Calculated properties

* 4H-SiC (P63mc), interstitial C, 4H polytype, charge +2, Cs symmetry, local vibrational mode: the 2nd highest of 2, an asymmetric Si-C-Si stretch, in a phonon gap: r2SCAN share of the mode's kinetic energy (on the defect's C) 0.42, share of the mode's kinetic energy (on a Si 1.87 Å from the defect's C) 0.14, share of the mode's kinetic energy (on a Si 1.89 Å from the defect's C) 0.08, share of the mode's kinetic energy (on a nearby C) 0.06, angle of the motion from the c axis (for the defect's C) 36 degrees
* InGaZnO4 (P2/m, #10), (Si_Ga + Si_Ga) complex, Ga and Zn ordered in rows, charge +2, Ci but nearly C2h symmetry, local vibrational mode: the 3rd highest of 8: r2SCAN share of the mode's kinetic energy (on one of the defect's two Si) 0.23, share of the mode's kinetic energy (on the other of the defect's two Si) 0.21, share of the mode's kinetic energy (on an O 1.66 Å from the defect's Si, the highest in share of 4 such) 0.14, share of the mode's kinetic energy (on an O 1.66 Å from the defect's Si, the 2nd highest in share of 4 such) 0.13, share of the mode's kinetic energy (on an O 1.66 Å from the defect's Si, the 3rd highest in share of 4 such) 0.12, share of the mode's kinetic energy (on an O 1.66 Å from the defect's Si, the 4th highest in share of 4 such) 0.11
* wurtzite GaN (P63mc), Ca on Ga's site next to interstitial H, charge 0, Cs symmetry, local vibrational mode: the 2nd highest of 4, a bend or wag of H across its bond to N: r2SCAN share of the mode's kinetic energy (on the defect's H) 0.97, angle of the motion from the c axis (for the defect's H) 20 degrees
* Si, (S_Si + B_Si) complex, charge 0, C3v symmetry, local vibrational mode: the only one, 2-fold degenerate: r2SCAN share of the mode's kinetic energy (on the defect's B) 0.79, share of the mode's kinetic energy (on a Si 2.01 Å from the defect's B, the higher in share of 2 such) 0.07, share of the mode's kinetic energy (on a Si 2.01 Å from the defect's B, the lower in share of 2 such) 0.07, share of the mode's kinetic energy (on a Si 2.02 Å from the defect's B) 0.07